DFT results

Task: estimate the PBE result for Zr9WMn3Ni (space group P63/mmc).
Answer: max. atomic spin moment m_s 0.000 Bohr magnetons

Task: estimate the PBE result for CHfSiO6 (space group P1).
Answer: electron band mass 1.91 m0

Q: What does PBEsol give for NaScMn4As4 (space group C2/m) ((010) biaxial strain, ε = +1%)?
A: The longest As bond length in the first coordination shell is 3.012 Å and the strain component in the direction normal to (010) is -1.138 %.

Q: What does GW (G₀W₀@PBE) give for InGaAlSb3 (space group Cm)?
A: The computed bandgap is 0.94 eV.

Task: estimate the r2SCAN result for HfSn5N8 (space group I-4).
Answer: V/N 15.1 Å3/atom

Q: What does PBEsol give for an isolated sheet of ScTeCl?
A: The ionisation energy is 6.97 eV.

Q: What does r2SCAN give for AuInO3 (space group C2/c)?
A: The computed lowest direct bandgap is 1.639 eV.

Q: What does vdW-DF-cx give for C (space group Fd-3m) (+3.6% biaxial strain in the (001) plane)?
A: The softest optical mode frequency at q = 0 (negative if unstable) is 1206 1/cm.

Task: estimate the r2SCAN result for Ba2PbSn3O9 (space group P4/mmm) (P = 10 GPa).
Answer: lattice parameter a 4.045 Å, unit-cell parameter c 12.13 Å, density 8.219 g cm⁻³, average distance from each atom to its closest neighbor 2.185 Å, smallest first-neighbour distance of barium 2.860 Å and longest Ba bond length in the first coordination shell 2.872 Å

Q: What does PBEsol give for TiCrC2 (space group R-3m) (uniaxial strain ε = -3.6% along [0001]) (remark: without LO-TO splitting)?
A: The highest optical phonon frequency at Γ is 743 1/cm.

Task: estimate the PBEsol result for NbN (niobium(III) nitride) (space group Fm-3m).
Answer: lattice parameter a 4.371 Å, density 8.504 g cm⁻³ and average distance from each atom to its closest neighbor 2.185 Å
Measurements on it find a = 4.41 Å (NaCl type (B1)) and a density of 8.4 g/cm³ (NaCl type).

Q: What does LDA give for ZrGeO4 (zirconium orthogermanate) (space group Cmmm)?
A: The formation enthalpy is -2.86 eV/atom.

Task: estimate the PBE+D3(BJ) result for WMoS3Se (space group P3m1) (under biaxial strain of +1.6% in the (0001) plane, other dimensions fixed).
Answer: average distance from each atom to its closest neighbor 2.438 Å, smallest first-neighbour distance of tungsten 2.417 Å and longest W bond length in the first coordination shell 2.536 Å

Task: estimate the r2SCAN result for HfZr2Ti3N6 (space group Cm) (+3% biaxial strain in the (001) plane).
Answer: N(E) within ~0.4 eV of E_F 0.401 states/eV per atom, strain energy per atom 32.18 meV per atom and average in-plane stress (σ_xx + σ_yy)/2 (tensile > 0) 15.26 GPa

Q: What does r2SCAN give for HfMo2VO8 (space group P-4m2)?
A: The formation enthalpy is -2.57 eV/atom.

Task: estimate the PBE+U result for K2Bi2Co2O7 (space group C2/m).
Answer: formation enthalpy -1.53 eV/atom

Q: What does PBE give for Pt4PbBi2Sb (space group Pmm2) (+3% biaxial strain in the (001) plane)?
A: The longest Pb bond length in the first coordination shell is 2.940 Å and the strain component in the direction normal to (001) is -3.539 %.

Q: What does PBE give for an isolated sheet of HfZrP2Br2 (remark: doubtful)?
A: The electron band mass is 1.88 m0.

Q: What does PBEsol give for YGaAlN3 (space group Cm) (-1.5% uniaxial strain along [100])?
A: The electron band mass is 0.68 m0.

Q: What does HSE03 give for CaZnO2 (space group P-4m2)?
A: The computed bandgap is 2.58 eV.

Task: estimate the MACE-MPA-0 (machine-learned potential) result for Si3Sb4 (space group Fd-3m).
Answer: isotropic aggregate V_P 3.601 km s⁻¹, isotropic aggregate V_S 1.596 km s⁻¹ and elastic Debye temperature θ_D 179.4 K

Task: estimate the PBE result for CuPt-ordered In2AsSb (shear strain of +3.6% between the [1-100] and [11-20] directions).
Answer: strain energy per atom 2.786 meV per atom and shear stress τ 0.789 GPa

Q: What does r2SCAN+D3(BJ) give for AlB3N4 (space group Imm2) (P = 6 GPa)?
A: The lattice parameter a is 2.606 Å, the b is 24.58 Å, the unit-cell parameter c is 4.464 Å, the density is 2.681 g cm⁻³, the average distance from each atom to its closest neighbor is 1.489 Å and the smallest first-neighbour distance of boron is 1.391 Å.

Task: estimate the PET-OMat-S (machine-learned potential) result for Mo3TlN (space group Pm-3m).
Answer: isotropic aggregate V_P 5.623 km s⁻¹, isotropic aggregate V_S 3.017 km s⁻¹ and elastic Debye temperature θ_D 408.9 K